First-principles data

When trigonal silver gallium oxide (P3m1) is calculated with DFT (LDA), the mean Fermi velocity ⟨vF⟩ is 1.348 10⁵ m/s. We ran DFT-PBEsol on tetragonal WGeSi (I4mm) and found that its formation energy is -0.2 eV/atom. When the (010) surface plane of orthorhombic GaIn₂Sb₃ (Imm2) (6.9 Å thick) is calculated with DFT-PBE, the average nearest-neighbor distance ⟨dNN⟩ is 2.780 Å, the film thickness (nucleus to nucleus) is 4.973 Å and the minimum interatomic distance is 2.733 Å. When carbon substituting for boron (C_B) in hexagonal Co₃GdB₂ (P6/mmm) (substitution level 1/12) is calculated with PET-OMat-S (machine-learned potential), the ΔE_sub is 1.0 eV. We ran DFT-HSE06 on a neutral Sn-on-I antisite in Cs2SnI6 (Fm-3m) (36-atom cell) (remark: doubtful) and found that its total spin magnetic moment of the cell is 1 μ_B. When the (001) surface plane of orthorhombic NiTiSi (Pnma) (10.5 Å thick) is calculated with DFT-PBE, the average nearest-neighbor distance ⟨dNN⟩ is 2.398 Å, the film thickness (nucleus to nucleus) is 9.270 Å and the minimum interatomic distance is 2.274 Å. We ran DFT-PBEsol on the (001) surface plane of monoclinic GeSiN₂O (P2₁) (14.4 Å thick) and found that its E_surf is 1.6 J m-2. When the (11-20) surface plane of rhombohedral NiTiSi₄ (R-3m) (3.6 Å thick) is calculated with DFT-PBEsol, the average nearest-neighbor distance ⟨dNN⟩ is 2.300 Å, the film thickness (nucleus to nucleus) is 2.116 Å and the minimum interatomic distance is 2.236 Å. We ran DFT-PBEsol on monoclinic V₃Al₃C₄O₄ (Pm) (remark: doubtful: it includes the strain energy of another functional's geometry) and found that its formation energy is -1.0 eV/atom. When orthorhombic Cd₂SeTe (Pmn2₁) is calculated with DFT-r2SCAN, the a-axis lattice constant is 4.487 Å, the length of lattice vector b is 7.773 Å, the cell parameter along the c axis is 7.331 Å, the crystal density is 5.603 g/cm^3, the average nearest-neighbor distance ⟨dNN⟩ is 2.702 Å and the minimum interatomic distance is 2.659 Å. When tetragonal TiHfN₂ (P4/mmm) is calculated with MACE-MPA-0 (machine-learned potential), the formation energy is -1.8 eV/atom. When a sheet of Ge2Al2S5 (P-3m1) (1 layer) is calculated with DFT-PBEsol, the CBM depth below vacuum is 5.3 eV. We ran DFT-PBE on NiIn2O4 (Fd-3m) (remark: doubtful: it includes the strain energy of another functional's geometry) and found that its formation energy is -1.2 eV/atom. When the (110) surface plane of tetrataenite (NiFe) (7.0 Å thick) is calculated with DFT-PBEsol, the average nearest-neighbor distance ⟨dNN⟩ is 2.435 Å, the film thickness (nucleus to nucleus) is 5.229 Å and the minimum interatomic distance is 2.426 Å. We ran DFT-PBEsol on the (10-10) surface plane of wurtzite magnesia (P6₃mc) (8.6 Å thick) and found that its E_surf is 1.4 J m-2. When MgO (Fm-3m) is measured, the mean surface energy is 1 J/m² (298 K, in vacuum). We ran rev-vdW-DF2 on a sheet of delta-GaSe (P63mc) (3 layers) and found that its CBM depth below vacuum is 4.4 eV. Measurements on GaSe (phase not stated) find an electron affinity of 3.35 eV. We ran HSE06@PBE on a neutral S-on-W antisite in a sheet of WSSe (36-atom cell) (remark: doubtful) and found that its ionization energy is 5.4 eV. We ran DFT-HSE06 on KNaNiF6 (F-43m) (remark: doubtful: it includes the strain energy of another functional's geometry) and found that its alloy formation enthalpy from the Fm-3m parent compounds K₂NiF₆ and Na₂NiF₆ is 11.21 meV atom⁻¹. When a (001) slab of tantalum monocarbide (approximately 9 Å thick, with Hf on the outermost Ta sites) is calculated with DFT-PBEsol, the average nearest-neighbor distance ⟨dNN⟩ is 2.203 Å, the vertical height h between the lowest and highest atoms is 6.768 Å and the first-neighbor distance from a substitutional site to the film's host atoms is 2.187 Å. We ran DFT (LDA) on cubic Zr₃HfN₄ (Pm-3m) (remark: doubtful: it includes the strain energy of another functional's geometry) and found that its formation energy is -2.2 eV/atom. When the (111) surface plane of germanium (hydrogen-terminated film, 16.4 Å thick) is calculated with PBE+D3(BJ), the ionization energy is 4.4 eV. When Ti2CN (P4/mmm) is calculated with PET-OMAD-S (machine-learned potential), the compression modulus is 259 GPa. We ran PBE+D3(BJ) on a freestanding sheet of O1-cobalt dioxide (P-3m1) (thickness 1 layer) and found that its cleaving energy is 0.3 J m-2. When a neutral N vacancy (next to 3 Ga and 1 In) in InGaN2 (R3m) (28-atom cell, from the pure elements) is calculated with SevenNet-l3i5 (machine-learned potential), the defect formation enthalpy ΔHf is 2.8 eV. We ran DFT-PBEsol on trigonal MoSi₄C₅ (P3m1) (remark: doubtful: the average over energy may be far from the value at the Fermi level itself, and can even change the other way) and found that its DOS near EF (about ±0.4 eV) is 0.212 states/eV per atom. We ran PET-OMat-S (machine-learned potential) on tetragonal Co₂MoVSi₂ (P-4m2) and found that its alloy formation enthalpy from the F-43m parent compounds VCoSi and MoCoSi is -30.49 meV atom⁻¹. We ran DFT-PBE on cadmium substituting for gold (Cd_Au) (site 3 of 3) in tetragonal Sn₄Au₃InCu₄ (P4mm) (substitution level 1/6) and found that its DOS near EF (about ±0.4 eV) is 0.340 states/eV per atom. We ran AM05 on the (010) surface of GeSiAs2O (Cc) (12.7 Å film) and found that its CBM depth below vacuum is 4.2 eV. We ran SCAN on the (110) surface of zinc-blende GaSb (F-43m) (4.3 Å film) (remark: doubtful: it includes the strain energy of another functional's geometry) and found that its E_surf is 0.5 J m-2. When the (010) surface plane of monoclinic ZnCd₂SSe₂ (Cm) (4.2 Å thick) is calculated with DFT-PBE, the CBM depth below vacuum is 3.8 eV. When hexagonal SiGeO₄ (P6₃) is calculated with DFT-PBE (remark: doubtful: the cell and its end members may not have kept one structure), the alloy formation enthalpy from the P6322 parent compounds SiO₂ and GeO₂ is 12.19 meV atom⁻¹. When orthorhombic titanium monosilicide (Cmmm) is calculated with DFT-PBE, the a-axis lattice constant is 3.645 Å, the length of lattice vector b is 4.231 Å, the cell parameter along the c axis is 3.802 Å, the crystal density is 4.302 g/cm^3, the average nearest-neighbor distance ⟨dNN⟩ is 2.634 Å and the minimum interatomic distance is 2.634 Å. Experimentally, TiSi (Pnma) has a density of 4.21 g/cm³ (X-ray).